First-principles data

Crystal  Space group  Theory  Remark  ΔE$_{f}$ [eV per atom]  expt.
tetragonal Pt$_{5}$InGa  P4/mmm  PET-MAD-S 1.6 (machine-learned potential)  -  -0.45  -
hexagonal Ni$_{3}$In$_{2}$Bi  P$\bar{6}$m2  HSE06  -  -0.17  -
PdGaO2  P63/mmc  HSE06  doubtful: it includes the strain energy of another functional's geometry  -1.36  -
triclinic Cs$_{2}$Ag$_{2}$ZrS$_{3}$Se  P1  r2SCAN  -  -1.24  -
tetragonal BaMg$_{6}$Al$_{2}$  P4/mmm  OFR2  -  -0.10  -
NiZnGa  Pmmm  r2SCAN  -  -0.28  -
orthorhombic ordered Mg$_{0.4}$Cd$_{0.4}$Zn$_{0.2}$Se  Imm2  vdW-DF3-opt2  -  -0.86  -
trigonal copper indium diselenide  P3m1  HSE06  doubtful: it includes the strain energy of another functional's geometry  -0.52  CuInSe2 (I-42d): formation enthalpy -200 kJ/mol
orthorhombic La$_{2}$Ni$_{2}$Al  Immm  r2SCAN  -  -0.40  -
tetragonal Nb$_{6}$TaZn  I4/mmm  HSE06  -  0.05  -
tetragonal WRuCu$_{2}$  I$\bar{4}$m2  LDA  doubtful: it includes the strain energy of another functional's geometry  0.18  -
orthorhombic Ag$_{2}$GeSSe$_{2}$  Cmc2$_{1}$  PBEsol  -  -0.17  -
Zr3VO  Pm-3m  SCAN+rVV10  -  -1.09  -
orthorhombic Ag$_{2}$SiSe$_{3}$  Cmc2$_{1}$  PBEsol  -  -0.22  -
cubic AuSnBi  F$\bar{4}$3m  PET-OMAD-S (machine-learned potential)  -  -0.07  -
orthorhombic Cd$_{2}$TlPN$_{4}$  Pmn2$_{1}$  PET-OMat-S (machine-learned potential)  -  0.11  -
rhombohedral Ti$_{3}$Mo$_{4}$  R3m  HSE06  doubtful: it includes the strain energy of another functional's geometry  -0.07  -
rhombohedral TlScF$_{6}$  R$\bar{3}$  AM05  doubtful: it includes the strain energy of another functional's geometry  -2.88  -
tetragonal LiFe$_{2}$SiP  I4mm  SevenNet-l3i5 (machine-learned potential)  -  -0.45  -
SnSi5C6  P-4m2  r2SCAN  -  -0.11  -
cubic In$_{3}$Li  Pm$\bar{3}$m  PBEsol  -  -0.17  -
InGa2P3  Cc  r2SCAN  -  -0.46  -
tetragonal Mn$_{3}$Pt  P4mm  PBEsol  not the ground state  -0.11  -
Na2Be2AsP  C2/m  LDA  -  -0.44  -